## (11-20)-oriented NaNCO surface (R3m), thickness t = 5.2 Å
DFT-LDA results
surface energy γ: 0.3 J m-2

## (110)-oriented ordered Hf0.5Ti0.5GeSi surface (F222), thickness t = 6.5 Å
DFT (PBEsol) results
remark: doubtful: it includes the strain energy of another functional's geometry
surface energy γ: 1.8 J m-2

## (111)-oriented Au surface (Fm-3m), thickness t = 7.1 Å
EAM (force field) results
surface energy γ: 0.5 J m-2
experiment: Au (Fm-3m): mean surface energy 1.41 J/m² (at melting point, in vacuum, zero creep)

## (11-20)-oriented ordered Ga0.25Al0.75P0.25As0.75 surface (R3m), thickness t = 4.0 Å
PET-MAD-S 1.6 (machine-learned potential) results
surface energy γ: 0.7 J m-2

## (100)-oriented LaScTe surface (P4/nmm), thickness t = 11.1 Å
revPBE results
remark: doubtful: it includes the strain energy of another functional's geometry
surface energy γ: 0.7 J m-2

## (010)-oriented CoNiSi2 surface (Pmc21), thickness t = 11.5 Å
SevenNet-0 (machine-learned potential) results
surface energy γ: 2.7 J m-2

## (001)-oriented Ta2NbC3 surface (I4/mmm), thickness t = 13.5 Å
PET-OMAD-S (machine-learned potential) results
surface energy γ: 1.6 J m-2

## rutile SnO2 (P42/mnm), (001) surface, 4.8 Å film
rigid-ion Morse (force field) results
surface energy γ: 2.7 J m-2

## (11-20)-oriented ordered Hg0.4Zn0.6S0.8Se0.2 surface (R3m), thickness t = 4.0 Å
PET-MAD-S 1.6 (machine-learned potential) results
surface energy γ: 0.3 J m-2

## (11-20)-oriented HfNb2VC4 surface (R3m), thickness t = 7.9 Å
DFT (PBE) results
surface energy γ: 3.0 J m-2

## Y2GaSn2As (Amm2), (010) surface, 6.6 Å film
DFT (PBEsol) results
remark: doubtful: it includes the strain energy of another functional's geometry
surface energy γ: 1.0 J m-2

## (001)-oriented NaH surface (Fm-3m), thickness t = 21.5 Å
rSCAN results
remark: doubtful: it includes the strain energy of another functional's geometry
surface energy γ: 0.2 J m-2

## (0001)-oriented Sr3CrN3 surface (P63/m), thickness t = 13.1 Å
MACE-MPA-0 (machine-learned potential) results
surface energy γ: 0.5 J m-2

## (0001)-oriented A-type Sc2O3 surface, thickness t = 11.1 Å
rigid-ion Morse (force field) results
surface energy γ: 0.5 J m-2

## (100)-oriented PtPdSi2 surface (Pmn21), thickness t = 7.1 Å
DFT (PBEsol) results
surface energy γ: 1.7 J m-2

## (001)-oriented K2NiF4-type Ba2PbO4 surface, thickness t = 20.1 Å
MACE-MPA-0 (machine-learned potential) results
surface energy γ: 0.6 J m-2

## (10-10)-oriented 4H-ZnS surface (P63mc), thickness t = 13.3 Å
PBEsol+D3 results
remark: doubtful: it includes the strain energy of another functional's geometry
surface energy γ: 0.9 J m-2

## (110)-oriented Pt2CuZn surface (Fm-3m), thickness t = 6.4 Å
MACE-MPA-0 (machine-learned potential) results
surface energy γ: 1.3 J m-2

## Mg5S4Te (I-4m2), (100) surface, 6.2 Å film
r2SCAN+rVV10 results
remark: doubtful: it includes the strain energy of another functional's geometry
surface energy γ: 0.7 J m-2

## (10-10)-oriented RuAl2 surface (P-3m1), thickness t = 4.9 Å
DFT (r2SCAN) results
remark: doubtful: it includes the strain energy of another functional's geometry
surface energy γ: 1.6 J m-2

## (110)-oriented VRuSi surface (F-43m), thickness t = 4.0 Å
PET-OMat-S (machine-learned potential) results
surface energy γ: 1.8 J m-2

## (001)-oriented TaNb2C3 surface (I4/mmm), thickness t = 20.2 Å
DFT (PBEsol) results
remark: doubtful: it includes the strain energy of another functional's geometry
surface energy γ: 1.8 J m-2

## (010)-oriented ordered Zr0.5Ti0.5Si2 surface (Amm2), thickness t = 3.6 Å
DFT (PBEsol) results
surface energy γ: 2.2 J m-2

## (11-20)-oriented ordered Mg0.5Zn0.5O surface (P3m1), thickness t = 9.9 Å
DFT-LDA results
remark: doubtful: it includes the strain energy of another functional's geometry
surface energy γ: 1.4 J m-2